Compound & Space group & Case & Theory & DOS within ~0.2 eV of E$_F$ [states/eV per atom] \\
\hline
(0001) alpha-titanium surface & P6$_3$/mmc, no. 194 & 13.9 Å thin film & SCAN & 1.371 \\